Simulation summary

Compound & System & Functional & Remark & Result \\
\hline
H-terminated Si$_{0.5}$Ge$_{0.5}$(001)-(2×1) apart from the reaction site, pseudomorphically strained to Si (−2.0%) & reaction Cl* + H* → HCl(g) (recombinative desorption) at neighbouring atoms of two dimers in one row (Si-Cl and Ge-H), 2.36 nm² supercell & HSE06-D3(BJ)//r2SCAN+rVV10 & not checked against measurements; a state with two lone dangling bonds may have a lower, spin-polarized form; one random arrangement of the alloy & E$_{rxn}$ to fully separated products 2.94 eV \\
CpTiCl3* + Al(CH$_{3}$)$_{2}$Cl* → CpTiCl2* + Al(CH$_{3}$)$_{2}$Cl$_{2}$* on the Al-terminated Al$_{3}$Ti(110) surface & - & rev-vdW-DF2 & this method puts whole depositions too far uphill; an adsorbate has partly split & ΔE$_{rxn}$ (species adsorbed separately) -1.00 eV \\
Al(CH$_{3}$)F$_{2}$* → AlF$_{2}$* + CH$_{3}$* on Al/Ni-terminated NiAl(110) & - & r2SCAN+rVV10//rev-vdW-DF2 & this method puts whole depositions too far uphill & ΔE$_{rxn}$ (species adsorbed separately) 0.54 eV \\
*SiFI → *SiF + *I on NbSi$_{2}$(10$\bar{1}$2) (Si-terminated) & - & rev-vdW-DF2 & not checked against measurements & ΔE$_{rxn}$ (species adsorbed separately) -0.95 eV \\
the reaction Ru(Me-amd)2(CO)2* → Ru(Me-amd)(CO)2* + Me-amd* on Ru(0001) & Me-amd: N,N'-dimethylacetamidinate & RPBE//rev-vdW-DF2 & this method puts whole depositions too far uphill & ΔE$_{rxn}$ (species adsorbed separately) -1.39 eV \\
non-crystalline TiO$_{2}$ with 4.1 surface OH groups per square nanometer & reaction O-H* + Hf(NMe2)4 → O-Hf(NMe2)3* + HNMe2 (Hf(NMe2)4 = tetrakis(dimethylamido)hafnium) at a full inhibitor layer of pyridine (bound by pyridine + H* → C5H6N*; 1.4 per nm²), less one molecule per cell,, surface cell area 1.46 nm² & HSE06-D3(BJ)//r2SCAN+rVV10 & not checked against measurements; one patch of a glass that a learned potential made & reaction energy from the separated reactants to the adsorbed products -3.52 eV; reaction energy from the separated reactants to the separated products -2.13 eV \\
*Ti(NH$_{3}$)I → *Ti(NH$_{3}$) + *I on the N/Ti-terminated TiN(100) facet & - & rev-vdW-DF2 & this method puts whole depositions too far uphill & ΔE$_{rxn}$ (species adsorbed separately) 1.02 eV \\
scission of surface-bound CH$_{2}$CH into surface-bound CH$_{2}$ and CH on the Al termination of θ-CuAl$_{2}$(001) & - & r2SCAN+rVV10//rev-vdW-DF2 & not checked against measurements & ΔE$_{rxn}$ (species adsorbed separately) -0.52 eV \\